Relaxed structures from a DFT study of the etch step (*N)2(*NH)Si(NH2) + HF(g) + NH3(g) → (*N)(*NH)SiF(NH2) + *NH + NH3(g) (HF breaking the Si-N back bond (to *N), with NH3 as the proton's relay) on amorphous Si3N4 with 4.3 NH2 and 4.3 NH per nm²

They can include metastable forms, forms that only their symmetry keeps from distorting, and reference structures, such as a clean host or a free molecule. Many lattices were held, and may come from another functional. Learned potentials proposed many of the starting structures, and made any amorphous part.

A slab (1 F, 32 H, 47 N and 31 Si atoms), relaxed in r2SCAN+rVV10 with the first 39 atoms held:
111
Lattice="10.7284 0 0 0.5929 10.8538 0 0 0 25" pbc="T T F"
H 2.188 4.547 6
H 5.754 2.33 6.18
H 10.494 4.261 6.169
H 3.997 7.335 6.398
H 6.981 8.052 6.418
H 3.483 2.948 6.589
H 6.258 10.457 6.727
H 5.228 4.859 6.786
Si 1.007 4.577 6.898
H 1.956 8.568 7.009
H 10.335 1.802 7.179
N 3.734 6.919 7.282
Si 5.192 1.868 7.478
N 3.711 2.662 7.536
N 8.811 6.255 7.483
H 2.967 10.382 7.474
N 5.474 0.144 7.553
H 8.732 0.884 7.606
H 11.187 8.916 7.608
N 0.959 6.191 7.706
Si 7.428 7.49 7.714
N 8.138 0.096 7.828
Si 4.791 5.75 7.882
Si 2.231 7.385 7.867
N 10.335 8.554 8.019
N 1.193 3.546 8.275
Si 10.277 6.88 8.401
N 3.258 10.443 8.433
Si 10.619 2.415 8.501
N 6.178 6.616 8.522
Si 6.697 0.455 8.707
N 6.376 2.136 8.839
Si 2.889 3.427 8.774
Si 9.291 9.658 8.783
Si 8.696 4.95 8.914
N 7.897 8.588 8.904
N 9.094 3.269 8.985
N 3.942 4.813 9.137
N 2.371 7.853 9.543
Si 2.251 0.795 9.614
N 0.531 1.139 9.566
Si 3.472 9.262 9.637
Si 7.495 3.033 9.841
N 9.794 5.973 9.788
N 7.275 4.749 9.896
N 3.07 2.259 9.994
N 4.974 8.638 9.989
Si 6.624 8.925 10.007
Si 6.407 6.201 10.217
N 7.093 10.528 10.343
N 9.644 10.514 10.305
Si 3.917 5.082 10.828
N 3.396 10.561 10.811
Si 10.517 0.265 10.902
Si 1.995 7.072 11.113
N 6.958 7.631 11.136
N 5 6.275 11.237
N 2.299 5.342 11.277
Si 10.055 5.747 11.445
N 7.78 2.472 11.461
Si 8.425 10.298 11.489
Si 3.635 2.436 11.622
N 4.625 3.775 11.608
Si 4.764 7.95 11.622
N 0.957 9.678 11.618
N 10.529 4.111 11.801
N 0.407 7.045 11.76
N 3.072 8.022 12.14
N 4.721 1.243 12.222
N 10.442 1.349 12.274
Si 9.427 2.789 12.271
N 8.966 8.822 12.323
Si 4.326 10.7 12.276
Si 1.46 4.252 12.395
Si 10.641 8.556 12.417
Si 6.43 1.746 12.514
H 5.061 4.002 12.499
N 8.752 6.03 12.524
N 2.2 2.675 12.578
Si 7.91 7.488 12.552
N 5.226 9.278 12.697
H 6.194 9.579 12.815
N 7.247 0.269 12.864
Si 2.132 9.358 12.854
H 8.505 5.253 13.133
Si 1.232 1.392 13.249
N 2.915 10.829 13.332
H 7.835 0.242 13.694
N 6.211 2.821 13.821
N 9.01 3.246 13.897
N 0.849 8.789 13.876
N 1.568 4.947 13.963
H 1.215 5.882 14.107
N 7.049 7.496 14.059
H 6.104 7.862 14.084
H 6.992 3.351 14.184
H 9.84 3.618 14.351
H 8.699 2.474 14.489
H 5.483 2.636 14.494
H 7.086 6.616 14.558
H 0.941 8.136 14.64
H 1.378 4.339 14.749
N 0.73 1.794 14.843
H 10.589 1.359 15.143
H 7.512 9.139 15.282
F 8.59 0.767 15.549
H 1.438 1.605 15.544
H 6.521 10.417 15.516
H 7.83 0.048 15.724
N 7.38 9.987 15.851
H 7.224 9.698 16.81

A slab (1 F, 32 H, 47 N and 31 Si atoms), relaxed in r2SCAN+rVV10 with the first 39 atoms held:
111
Lattice="10.7284 0 0 0.5929 10.8538 0 0 0 25" pbc="T T F"
H 2.188 4.547 6
H 5.754 2.33 6.18
H 10.494 4.261 6.169
H 3.997 7.335 6.398
H 6.981 8.052 6.418
H 3.483 2.948 6.589
H 6.258 10.457 6.727
H 5.228 4.859 6.786
Si 1.007 4.577 6.898
H 1.956 8.568 7.009
H 10.335 1.802 7.179
N 3.734 6.919 7.282
Si 5.192 1.868 7.478
N 3.711 2.662 7.536
N 8.811 6.255 7.483
H 2.967 10.382 7.474
N 5.474 0.144 7.553
H 8.732 0.884 7.606
H 11.187 8.916 7.608
N 0.959 6.191 7.706
Si 7.428 7.49 7.714
N 8.138 0.096 7.828
Si 4.791 5.75 7.882
Si 2.231 7.385 7.867
N 10.335 8.554 8.019
N 1.193 3.546 8.275
Si 10.277 6.88 8.401
N 3.258 10.443 8.433
Si 10.619 2.415 8.501
N 6.178 6.616 8.522
Si 6.697 0.455 8.707
N 6.376 2.136 8.839
Si 2.889 3.427 8.774
Si 9.291 9.658 8.783
Si 8.696 4.95 8.914
N 7.897 8.588 8.904
N 9.094 3.269 8.985
N 3.942 4.813 9.137
N 2.371 7.853 9.543
Si 2.237 0.789 9.605
N 0.525 1.129 9.555
Si 3.477 9.252 9.633
Si 7.505 3.039 9.818
N 9.792 5.973 9.784
N 7.27 4.749 9.885
N 3.062 2.249 10.004
N 4.975 8.633 9.989
Si 6.623 8.935 10.01
Si 6.403 6.199 10.216
N 9.633 10.514 10.305
N 7.077 10.547 10.352
Si 3.917 5.068 10.83
N 3.408 10.568 10.799
Si 10.51 0.254 10.9
Si 2.005 7.071 11.117
N 4.999 6.254 11.228
N 6.915 7.643 11.154
N 2.307 5.338 11.293
N 7.838 2.492 11.424
Si 10.057 5.754 11.442
Si 8.423 10.306 11.514
Si 3.552 2.463 11.642
N 4.606 3.742 11.602
Si 4.803 7.928 11.631
N 0.955 9.668 11.616
N 0.413 7.044 11.748
N 10.55 4.124 11.787
N 3.087 8.023 12.141
N 10.453 1.352 12.248
Si 9.472 2.806 12.272
N 8.952 8.806 12.29
Si 4.257 10.628 12.281
N 4.637 1.256 12.408
Si 1.452 4.274 12.427
Si 10.621 8.549 12.407
Si 6.611 1.804 12.515
H 5.074 3.945 12.49
N 8.75 6.032 12.508
N 2.165 2.677 12.629
Si 7.888 7.482 12.567
N 5.23 9.281 12.694
H 6.187 9.605 12.84
N 7.287 0.299 12.876
Si 2.105 9.324 12.874
H 8.495 5.258 13.117
Si 1.186 1.364 13.278
N 2.884 10.803 13.34
H 4.552 1.398 13.441
N 6.256 2.962 13.713
H 7.802 0.343 13.83
N 9.024 3.236 13.88
N 0.819 8.766 13.87
H 7.084 3.503 13.964
N 1.553 4.964 13.985
N 6.962 7.387 13.992
H 1.27 5.917 14.152
H 6.245 8.045 14.253
H 9.819 3.65 14.358
H 8.704 2.429 14.46
H 5.817 2.585 14.546
H 0.856 8.175 14.685
H 1.441 4.368 14.794
H 7.373 6.94 14.798
N 0.635 1.681 14.861
F 8.278 0.907 15.128
H 10.421 1.345 15.072
H 5.597 10.502 15.174
N 5.298 0.606 15.345
H 6.325 0.601 15.426
H 1.265 1.402 15.602
H 4.928 0.85 16.259

A slab (1 F, 32 H, 47 N and 31 Si atoms), relaxed in r2SCAN+rVV10 with the first 39 atoms held:
111
Lattice="10.7284 0 0 0.5929 10.8538 0 0 0 25" pbc="T T F"
H 2.188 4.547 6
H 5.754 2.33 6.18
H 10.494 4.261 6.169
H 3.997 7.335 6.398
H 6.981 8.052 6.418
H 3.483 2.948 6.589
H 6.258 10.457 6.727
H 5.228 4.859 6.786
Si 1.007 4.577 6.898
H 1.956 8.568 7.009
H 10.335 1.802 7.179
N 3.734 6.919 7.282
Si 5.192 1.868 7.478
N 3.711 2.662 7.536
N 8.811 6.255 7.483
H 2.967 10.382 7.474
N 5.474 0.144 7.553
H 8.732 0.884 7.606
H 11.187 8.916 7.608
N 0.959 6.191 7.706
Si 7.428 7.49 7.714
N 8.138 0.096 7.828
Si 4.791 5.75 7.882
Si 2.231 7.385 7.867
N 10.335 8.554 8.019
N 1.193 3.546 8.275
Si 10.277 6.88 8.401
N 3.258 10.443 8.433
Si 10.619 2.415 8.501
N 6.178 6.616 8.522
Si 6.697 0.455 8.707
N 6.376 2.136 8.839
Si 2.889 3.427 8.774
Si 9.291 9.658 8.783
Si 8.696 4.95 8.914
N 7.897 8.588 8.904
N 9.094 3.269 8.985
N 3.942 4.813 9.137
N 2.371 7.853 9.543
Si 2.236 0.788 9.606
N 0.525 1.127 9.553
Si 3.478 9.253 9.633
Si 7.505 3.039 9.818
N 9.788 5.977 9.782
N 7.269 4.748 9.883
N 3.057 2.252 10.009
N 4.975 8.631 9.988
Si 6.623 8.935 10.01
Si 6.404 6.199 10.216
N 9.634 10.514 10.304
N 7.076 10.546 10.352
Si 3.921 5.065 10.831
N 3.412 10.569 10.799
Si 10.511 0.255 10.9
Si 2.008 7.069 11.117
N 5.001 6.251 11.229
N 6.911 7.644 11.156
N 2.314 5.336 11.299
N 7.839 2.495 11.426
Si 10.056 5.755 11.437
Si 8.425 10.303 11.511
Si 3.545 2.464 11.647
N 4.607 3.737 11.605
Si 4.807 7.927 11.632
N 0.957 9.667 11.616
N 0.417 7.041 11.745
N 10.552 4.124 11.764
N 3.089 8.02 12.144
N 10.455 1.357 12.244
Si 9.477 2.812 12.271
N 8.954 8.802 12.282
Si 4.256 10.626 12.286
N 4.631 1.257 12.414
Si 1.437 4.274 12.427
Si 10.622 8.545 12.403
Si 6.625 1.801 12.52
H 5.077 3.941 12.492
N 8.746 6.028 12.498
Si 7.891 7.48 12.565
N 2.166 2.684 12.652
N 5.233 9.281 12.694
H 6.19 9.605 12.837
N 7.294 0.294 12.877
Si 2.104 9.323 12.877
H 8.517 5.265 13.132
Si 1.178 1.358 13.291
N 2.885 10.8 13.341
H 4.532 1.434 13.434
N 6.263 2.936 13.737
H 7.835 0.34 13.821
N 9.048 3.266 13.875
N 0.817 8.759 13.867
H 7.079 3.499 13.976
N 1.382 4.958 13.997
N 6.974 7.388 13.998
H 1.421 5.962 14.098
H 9.846 3.706 14.331
H 6.268 8.057 14.261
H 8.75 2.467 14.469
H 5.87 2.512 14.575
H 1.865 4.482 14.745
H 0.84 8.176 14.689
H 7.417 6.977 14.807
N 0.604 1.619 14.866
F 8.37 0.869 15.098
H 10.377 1.299 15.052
H 5.758 10.49 15.182
N 5.445 0.577 15.443
H 6.476 0.581 15.483
H 1.215 1.337 15.62
H 5.111 0.715 16.391

A slab (1 F, 32 H, 47 N and 31 Si atoms), relaxed in r2SCAN+rVV10 with the first 39 atoms held:
111
Lattice="10.7284 0 0 0.5929 10.8538 0 0 0 25" pbc="T T F"
H 2.188 4.547 6
H 5.754 2.33 6.18
H 10.494 4.261 6.169
H 3.997 7.335 6.398
H 6.981 8.052 6.418
H 3.483 2.948 6.589
H 6.258 10.457 6.727
H 5.228 4.859 6.786
Si 1.007 4.577 6.898
H 1.956 8.568 7.009
H 10.335 1.802 7.179
N 3.734 6.919 7.282
Si 5.192 1.868 7.478
N 3.711 2.662 7.536
N 8.811 6.255 7.483
H 2.967 10.382 7.474
N 5.474 0.144 7.553
H 8.732 0.884 7.606
H 11.187 8.916 7.608
N 0.959 6.191 7.706
Si 7.428 7.49 7.714
N 8.138 0.096 7.828
Si 4.791 5.75 7.882
Si 2.231 7.385 7.867
N 10.335 8.554 8.019
N 1.193 3.546 8.275
Si 10.277 6.88 8.401
N 3.258 10.443 8.433
Si 10.619 2.415 8.501
N 6.178 6.616 8.522
Si 6.697 0.455 8.707
N 6.376 2.136 8.839
Si 2.889 3.427 8.774
Si 9.291 9.658 8.783
Si 8.696 4.95 8.914
N 7.897 8.588 8.904
N 9.094 3.269 8.985
N 3.942 4.813 9.137
N 2.371 7.853 9.543
Si 2.207 0.781 9.611
N 0.495 1.134 9.569
Si 3.449 9.258 9.633
N 9.773 5.993 9.771
Si 7.535 3.02 9.913
N 7.28 4.734 9.926
N 3.023 2.241 9.995
N 4.942 8.629 10.001
Si 6.592 8.917 9.979
Si 6.411 6.195 10.223
N 7.044 10.524 10.293
N 9.604 10.582 10.319
Si 3.962 5.055 10.833
N 3.301 10.53 10.813
Si 10.492 0.304 10.945
Si 2.007 7.087 11.096
N 6.93 7.641 11.122
N 2.366 5.386 11.28
N 5.016 6.257 11.252
Si 10.083 5.794 11.406
Si 8.342 10.305 11.44
Si 3.576 2.421 11.617
N 8.085 2.575 11.619
N 4.625 3.708 11.562
Si 4.75 7.931 11.638
N 10.689 4.21 11.686
N 0.413 7.084 11.701
N 0.886 9.7 11.654
N 3.036 8.021 12.164
N 4.444 1.16 12.333
N 10.545 1.412 12.315
Si 9.71 2.942 12.307
N 8.906 8.836 12.275
Si 4.152 10.599 12.303
H 5.179 3.806 12.416
Si 1.541 4.335 12.39
Si 10.568 8.556 12.382
N 8.775 6.058 12.475
Si 7.875 7.483 12.532
N 2.2 2.748 12.638
N 5.164 9.252 12.717
N 7.106 0.212 12.826
H 6.106 9.642 12.752
Si 2.025 9.307 12.898
Si 7.324 1.886 13.048
H 8.585 5.3 13.127
Si 1.289 1.411 13.318
H 4.635 1.432 13.297
N 2.8 10.749 13.401
H 8.087 10.612 13.648
N 6.21 2.966 13.773
N 9.498 3.666 13.887
N 0.733 8.711 13.885
N 1.496 5.062 13.971
H 1.706 6.053 13.986
N 6.966 7.384 13.977
H 6.66 3.827 14.07
H 10.196 4.374 14.106
H 6.212 8.024 14.181
F 8.338 1.596 14.317
H 5.648 2.581 14.537
H 0.798 7.975 14.575
H 9.189 3.173 14.705
H 2.076 4.589 14.654
H 7.44 7.077 14.814
N 1.032 1.735 14.993
H 0.432 2.522 15.204
H 4.247 0.274 15.387
H 0.7 0.923 15.504
H 3.285 1.57 15.501
N 4.264 1.277 15.555
H 4.558 1.4 16.519

A slab (1 F, 32 H, 47 N and 31 Si atoms), relaxed in r2SCAN+rVV10 with the first 39 atoms held:
111
Lattice="10.7284 0 0 0.5929 10.8538 0 0 0 25" pbc="T T F"
H 2.188 4.547 6
H 5.754 2.33 6.18
H 10.494 4.261 6.169
H 3.997 7.335 6.398
H 6.981 8.052 6.418
H 3.483 2.948 6.589
H 6.258 10.457 6.727
H 5.228 4.859 6.786
Si 1.007 4.577 6.898
H 1.956 8.568 7.009
H 10.335 1.802 7.179
N 3.734 6.919 7.282
Si 5.192 1.868 7.478
N 3.711 2.662 7.536
N 8.811 6.255 7.483
H 2.967 10.382 7.474
N 5.474 0.144 7.553
H 8.732 0.884 7.606
H 11.187 8.916 7.608
N 0.959 6.191 7.706
Si 7.428 7.49 7.714
N 8.138 0.096 7.828
Si 4.791 5.75 7.882
Si 2.231 7.385 7.867
N 10.335 8.554 8.019
N 1.193 3.546 8.275
Si 10.277 6.88 8.401
N 3.258 10.443 8.433
Si 10.619 2.415 8.501
N 6.178 6.616 8.522
Si 6.697 0.455 8.707
N 6.376 2.136 8.839
Si 2.889 3.427 8.774
Si 9.291 9.658 8.783
Si 8.696 4.95 8.914
N 7.897 8.588 8.904
N 9.094 3.269 8.985
N 3.942 4.813 9.137
N 2.371 7.853 9.543
Si 2.25 0.795 9.613
N 0.53 1.139 9.565
Si 3.472 9.262 9.637
Si 7.494 3.033 9.841
N 9.795 5.972 9.788
N 7.275 4.749 9.895
N 3.069 2.259 9.993
N 4.974 8.638 9.989
Si 6.625 8.925 10.007
Si 6.408 6.201 10.217
N 7.093 10.528 10.343
N 9.644 10.513 10.305
Si 3.918 5.082 10.827
N 3.395 10.561 10.811
Si 10.517 0.264 10.902
Si 1.995 7.072 11.113
N 6.959 7.631 11.135
N 5.001 6.275 11.237
N 2.299 5.342 11.277
Si 10.056 5.747 11.446
N 7.779 2.472 11.461
Si 8.425 10.298 11.489
Si 3.634 2.435 11.621
N 4.625 3.774 11.605
Si 4.765 7.95 11.622
N 0.957 9.679 11.619
N 10.53 4.112 11.805
N 0.407 7.045 11.759
N 3.073 8.021 12.14
N 4.72 1.243 12.222
N 10.442 1.349 12.274
Si 9.426 2.789 12.272
N 8.965 8.823 12.325
Si 4.325 10.699 12.276
Si 1.463 4.252 12.396
Si 10.64 8.556 12.418
Si 6.428 1.746 12.514
H 5.064 4.004 12.493
N 8.75 6.029 12.523
N 2.201 2.674 12.576
Si 7.91 7.488 12.553
N 5.227 9.279 12.696
H 6.194 9.58 12.81
N 7.248 0.27 12.864
Si 2.132 9.357 12.854
H 8.508 5.254 13.136
Si 1.231 1.391 13.248
N 2.915 10.828 13.332
H 7.838 0.244 13.692
N 6.205 2.816 13.825
N 9.002 3.243 13.897
N 0.85 8.788 13.876
N 1.58 4.945 13.965
H 1.233 5.883 14.106
N 7.05 7.494 14.059
H 6.11 7.876 14.088
H 6.972 3.361 14.193
H 9.834 3.606 14.357
H 8.685 2.471 14.484
H 5.435 2.677 14.461
H 7.07 6.607 14.548
H 0.942 8.134 14.639
H 1.371 4.34 14.748
N 0.729 1.796 14.841
H 10.59 1.355 15.143
H 7.528 9.13 15.289
F 8.619 0.749 15.53
H 1.438 1.613 15.542
H 6.552 10.425 15.486
H 7.857 0.034 15.716
N 7.397 9.987 15.844
H 7.217 9.712 16.804

A slab (1 F, 32 H, 47 N and 31 Si atoms), relaxed in r2SCAN+rVV10 with the first 39 atoms held:
111
Lattice="10.7284 0 0 0.5929 10.8538 0 0 0 25" pbc="T T F"
H 2.188 4.547 6
H 5.754 2.33 6.18
H 10.494 4.261 6.169
H 3.997 7.335 6.398
H 6.981 8.052 6.418
H 3.483 2.948 6.589
H 6.258 10.457 6.727
H 5.228 4.859 6.786
Si 1.007 4.577 6.898
H 1.956 8.568 7.009
H 10.335 1.802 7.179
N 3.734 6.919 7.282
Si 5.192 1.868 7.478
N 3.711 2.662 7.536
N 8.811 6.255 7.483
H 2.967 10.382 7.474
N 5.474 0.144 7.553
H 8.732 0.884 7.606
H 11.187 8.916 7.608
N 0.959 6.191 7.706
Si 7.428 7.49 7.714
N 8.138 0.096 7.828
Si 4.791 5.75 7.882
Si 2.231 7.385 7.867
N 10.335 8.554 8.019
N 1.193 3.546 8.275
Si 10.277 6.88 8.401
N 3.258 10.443 8.433
Si 10.619 2.415 8.501
N 6.178 6.616 8.522
Si 6.697 0.455 8.707
N 6.376 2.136 8.839
Si 2.889 3.427 8.774
Si 9.291 9.658 8.783
Si 8.696 4.95 8.914
N 7.897 8.588 8.904
N 9.094 3.269 8.985
N 3.942 4.813 9.137
N 2.371 7.853 9.543
Si 2.255 0.795 9.613
N 0.535 1.136 9.562
Si 3.486 9.257 9.632
Si 7.496 3.031 9.834
N 9.808 5.957 9.786
N 7.27 4.74 9.882
N 3.072 2.262 9.999
N 4.982 8.637 10.025
Si 6.645 8.912 10.044
Si 6.428 6.202 10.217
N 7.098 10.531 10.346
N 9.638 10.518 10.32
Si 3.912 5.107 10.814
N 3.41 10.559 10.808
Si 10.518 0.264 10.897
Si 1.958 7.076 11.108
N 7.044 7.585 11.092
N 5.013 6.28 11.244
N 2.289 5.351 11.268
N 7.785 2.465 11.454
Si 10.032 5.745 11.451
Si 8.416 10.337 11.523
Si 3.65 2.453 11.618
N 4.632 3.797 11.588
Si 4.718 7.935 11.638
N 0.959 9.681 11.616
N 10.529 4.116 11.847
N 11.102 7.059 11.77
N 3.038 7.995 12.149
N 4.734 1.272 12.231
Si 4.383 10.702 12.236
N 10.481 1.356 12.267
Si 9.426 2.775 12.278
H 5.098 4.098 12.432
Si 1.468 4.271 12.401
Si 10.618 8.581 12.435
N 8.938 8.858 12.376
Si 6.448 1.767 12.542
N 8.697 5.994 12.486
N 2.228 2.7 12.586
Si 7.901 7.49 12.565
N 5.281 9.284 12.6
Si 2.14 9.362 12.839
N 7.387 0.398 12.909
Si 1.264 1.405 13.216
H 8.634 5.331 13.253
N 2.955 10.831 13.323
H 5.586 9.135 13.555
H 7.824 10.695 13.746
N 6.174 2.78 13.92
N 8.977 3.175 13.914
N 0.856 8.825 13.881
N 1.637 4.996 13.955
H 1.363 5.966 14.039
N 7.022 7.467 14.031
H 5.243 3.147 14.061
H 6.886 3.46 14.164
H 8.546 2.396 14.407
H 9.82 3.399 14.437
H 6.929 6.586 14.514
H 0.938 8.183 14.656
H 7.06 8.244 14.683
N 0.78 1.843 14.821
H 1.319 4.457 14.751
H 3.607 0.364 15.023
H 10.77 1.258 15.198
H 4.828 1.469 15.256
F 6.911 9.942 15.434
H 1.544 1.854 15.487
H 6.059 10.558 15.541
N 4.411 0.61 15.614
H 4.095 0.764 16.564

A slab (1 F, 32 H, 47 N and 31 Si atoms), relaxed in r2SCAN+rVV10 with the first 39 atoms held:
111
Lattice="10.7284 0 0 0.5929 10.8538 0 0 0 25" pbc="T T F"
H 2.188 4.547 6
H 5.754 2.33 6.18
H 10.494 4.261 6.169
H 3.997 7.335 6.398
H 6.981 8.052 6.418
H 3.483 2.948 6.589
H 6.258 10.457 6.727
H 5.228 4.859 6.786
Si 1.007 4.577 6.898
H 1.956 8.568 7.009
H 10.335 1.802 7.179
N 3.734 6.919 7.282
Si 5.192 1.868 7.478
N 3.711 2.662 7.536
N 8.811 6.255 7.483
H 2.967 10.382 7.474
N 5.474 0.144 7.553
H 8.732 0.884 7.606
H 11.187 8.916 7.608
N 0.959 6.191 7.706
Si 7.428 7.49 7.714
N 8.138 0.096 7.828
Si 4.791 5.75 7.882
Si 2.231 7.385 7.867
N 10.335 8.554 8.019
N 1.193 3.546 8.275
Si 10.277 6.88 8.401
N 3.258 10.443 8.433
Si 10.619 2.415 8.501
N 6.178 6.616 8.522
Si 6.697 0.455 8.707
N 6.376 2.136 8.839
Si 2.889 3.427 8.774
Si 9.291 9.658 8.783
Si 8.696 4.95 8.914
N 7.897 8.588 8.904
N 9.094 3.269 8.985
N 3.942 4.813 9.137
N 2.371 7.853 9.543
Si 2.25 0.795 9.613
N 0.53 1.139 9.566
Si 3.472 9.262 9.637
Si 7.495 3.033 9.842
N 9.795 5.972 9.788
N 7.275 4.749 9.895
N 3.069 2.259 9.994
N 4.974 8.638 9.989
Si 6.625 8.925 10.007
Si 6.408 6.201 10.217
N 7.094 10.528 10.344
N 9.644 10.512 10.306
Si 3.918 5.082 10.827
N 3.394 10.56 10.811
Si 10.517 0.264 10.902
Si 1.995 7.071 11.113
N 6.961 7.63 11.133
N 5.001 6.275 11.237
N 2.3 5.342 11.278
Si 10.056 5.746 11.446
N 7.78 2.469 11.461
Si 8.425 10.298 11.491
Si 3.635 2.436 11.621
N 4.626 3.774 11.605
Si 4.763 7.95 11.622
N 0.957 9.678 11.619
N 10.53 4.111 11.805
N 0.407 7.044 11.76
N 3.072 8.02 12.141
N 4.72 1.243 12.222
N 10.444 1.348 12.274
Si 9.427 2.787 12.272
N 8.965 8.822 12.326
Si 4.325 10.699 12.276
Si 1.463 4.252 12.397
Si 10.641 8.556 12.418
Si 6.428 1.745 12.515
H 5.067 4.003 12.492
N 8.749 6.027 12.522
N 2.202 2.674 12.577
Si 7.91 7.487 12.551
N 5.226 9.278 12.696
H 6.194 9.579 12.812
N 7.246 0.269 12.866
Si 2.132 9.357 12.853
H 8.506 5.252 13.134
Si 1.233 1.391 13.248
N 2.915 10.827 13.333
H 7.831 0.239 13.698
N 6.206 2.82 13.821
N 9.006 3.241 13.898
N 0.849 8.788 13.876
N 1.579 4.946 13.965
H 1.229 5.884 14.105
N 7.049 7.493 14.058
H 6.106 7.867 14.08
H 6.977 3.36 14.189
H 9.838 3.603 14.357
H 8.689 2.468 14.484
H 5.443 2.677 14.463
H 7.073 6.607 14.547
H 0.942 8.132 14.638
H 1.368 4.341 14.749
N 0.731 1.795 14.842
H 10.593 1.354 15.143
H 7.54 9.112 15.283
F 8.606 0.751 15.535
H 1.441 1.61 15.542
H 6.547 10.374 15.591
H 7.86 0.021 15.724
N 7.425 9.948 15.875
H 7.319 9.637 16.834

A slab (1 F, 29 H, 46 N and 31 Si atoms), relaxed in r2SCAN+rVV10 with the first 39 atoms held:
107
Lattice="10.7284 0 0 0.5929 10.8538 0 0 0 25" pbc="T T F"
H 2.188 4.547 6
H 5.754 2.33 6.18
H 10.494 4.261 6.169
H 3.997 7.335 6.398
H 6.981 8.052 6.418
H 3.483 2.948 6.589
H 6.258 10.457 6.727
H 5.228 4.859 6.786
Si 1.007 4.577 6.898
H 1.956 8.568 7.009
H 10.335 1.802 7.179
N 3.734 6.919 7.282
Si 5.192 1.868 7.478
N 3.711 2.662 7.536
N 8.811 6.255 7.483
H 2.967 10.382 7.474
N 5.474 0.144 7.553
H 8.732 0.884 7.606
H 11.187 8.916 7.608
N 0.959 6.191 7.706
Si 7.428 7.49 7.714
N 8.138 0.096 7.828
Si 4.791 5.75 7.882
Si 2.231 7.385 7.867
N 10.335 8.554 8.019
N 1.193 3.546 8.275
Si 10.277 6.88 8.401
N 3.258 10.443 8.433
Si 10.619 2.415 8.501
N 6.178 6.616 8.522
Si 6.697 0.455 8.707
N 6.376 2.136 8.839
Si 2.889 3.427 8.774
Si 9.291 9.658 8.783
Si 8.696 4.95 8.914
N 7.897 8.588 8.904
N 9.094 3.269 8.985
N 3.942 4.813 9.137
N 2.371 7.853 9.543
Si 2.234 0.791 9.616
N 0.518 1.131 9.56
Si 3.465 9.257 9.634
Si 7.533 3.031 9.793
N 9.796 5.955 9.781
N 7.258 4.734 9.87
N 3.069 2.244 10.01
Si 6.627 8.906 10.039
N 4.957 8.636 10.051
Si 6.42 6.194 10.212
N 7.047 10.537 10.342
N 9.601 10.568 10.325
Si 3.948 5.042 10.84
N 3.332 10.536 10.817
Si 10.507 0.26 10.911
Si 1.954 7.039 11.095
N 7.026 7.579 11.083
N 2.328 5.322 11.294
N 5.015 6.249 11.251
N 8.095 2.557 11.353
Si 10.027 5.743 11.441
Si 8.344 10.407 11.506
N 4.656 3.713 11.601
Si 4.67 7.897 11.64
N 0.904 9.648 11.607
Si 3.636 2.399 11.654
N 11.09 7.045 11.725
N 10.585 4.15 11.821
H 7.346 2.586 12.039
N 2.989 7.955 12.166
N 10.54 1.343 12.285
Si 9.578 2.793 12.258
N 8.892 8.897 12.327
Si 4.196 10.59 12.301
N 4.531 1.14 12.387
H 5.215 3.894 12.429
Si 1.483 4.252 12.413
Si 10.552 8.554 12.378
N 8.729 6.046 12.524
Si 7.875 7.524 12.548
N 2.216 2.686 12.617
N 5.199 9.218 12.655
N 7.281 0.399 12.939
Si 2.027 9.285 12.874
H 8.463 5.297 13.152
Si 1.274 1.363 13.307
N 2.824 10.72 13.382
Si 5.837 1.141 13.483
H 5.21 9.02 13.65
H 7.806 0.018 13.723
N 9.079 3.14 13.9
N 0.727 8.736 13.868
N 6.142 2.72 14.038
N 1.385 4.88 14.034
N 7.005 7.504 14.039
H 1.059 5.841 14.08
H 7.102 3.033 14.195
H 9.716 3.812 14.324
H 9.12 2.313 14.491
H 6.919 8.382 14.532
H 2.247 4.815 14.563
H 0.782 8.068 14.622
F 5.364 0.242 14.742
H 5.484 3.164 14.663
H 7.286 6.786 14.693
N 0.848 1.678 14.939
H 0.83 2.648 15.23
H 1.355 1.117 15.611
